Simulation summary

1. Ag1 Al5 S8 (F4̄3m, #216): the study of doping limits (r2SCAN+rVV10, against HSE06's band edges) p-type pinning level E_pin − E_VBM 0.81 eV, n-type pinning energy below the CBM 1.07 eV, minimum of the electron and hole doping limits 0.81 eV
2. Ag5 Au5 Pd2 (C2/m, #12): r²SCAN bulk modulus B_0 136 GPa